r2SCAN+D3(BJ)-ATM gives Be2PN3 (space group Cmc2_1, #36) (uniaxial [001] strain of +0.75%) an E_strain of 0.781 meV per atom and an applied uniaxial stress (σ > 0 for tension) of 4.286 GPa.

DFT-r2SCAN gives TlInZnSiTe4 (space group I222, #23) (uniaxial [100] strain of +0.5%) an E_strain of 0.131 meV per atom and an applied uniaxial stress (σ > 0 for tension) of 0.271 GPa.

DFT (LDA) predicts that PbSiO3 (space group Pm-3m) (-4.5% biaxial strain in the (001) plane) has an E_strain of 49.00 meV per atom and a mean in-plane stress σ_∥ (positive = tensile) of -19.03 GPa.

DFT-PBEsol gives Mg2Zn2S3Se (space group P3m1, #156) (+2% strain along the [11-20] axis, no transverse cell relaxation) an E_strain of 2.523 meV per atom and an applied uniaxial stress (σ > 0 for tension) of 1.838 GPa.

DFT-PBEsol predicts that the rubidium thallium chloride Rb3TlCl4 (space group I4/mmm, #139) (biaxial ε_∥ = +1.5%, (100) plane) has an E_strain of 2.059 meV per atom and a mean in-plane stress σ_∥ (positive = tensile) of 0.617 GPa.

SevenNet-0 (machine-learned potential) gives beta-ErH2 (+2% biaxial (110) strain at constant perpendicular cell length) an E_strain of 5.169 meV per atom and a mean in-plane stress σ_∥ (positive = tensile) of 3.626 GPa.

MS1 predicts that wurtzite CdTe (space group P63mc) (+1.5% biaxial strain in the (11-20) plane, other dimensions held) has an E_strain of 3.561 meV per atom and a mean in-plane stress σ_∥ (positive = tensile) of 1.242 GPa.

MACE-MPA-0 (machine-learned potential) predicts that the scandium gallium nitride ScGaN2 (space group R-3m, #166) (uniaxial [11-20] strain of +0.8%) has an E_strain of 0.508 meV per atom and an applied uniaxial stress (σ > 0 for tension) of 1.900 GPa.